Calculated properties

dehydrated amorphous SiO2 with strained, exposed Si sites and 1.4 free OH/nm², Si atom (in H5Si2; bonded to 2 H and Si, and to O of the surface) of reacted Si2H6 (split into H5Si2 (on O) and H (on Si)), surface coverage 0.69 nm⁻² / r2SCAN ΔSCF on r2SCAN+rVV10 geometries (remark: not checked against measurements; one small patch, and a learned potential made the glass; the surface is metastable, as it has a lower form; other products may be lower) / core-level Si 2p3/2 binding-energy shift (relative to Si bonded to 3 H and Si in gaseous Si2H6): 0.09 eV / initial-state part of the Si 2p3/2 shift (relative to Si bonded to 3 H and Si in gaseous Si2H6): 0.79 eV / final-state (screening) part of the Si 2p3/2 shift (relative to Si bonded to 3 H and Si in gaseous Si2H6): -0.70 eV